First-principles data

r2SCAN+rVV10 gives K2Sb4S7 (C2/c) a mean on site force constant (K) of 31 N/m, a mean on site force constant (Sb) of 144 N/m and a mean on site force constant (S) of 102 N/m.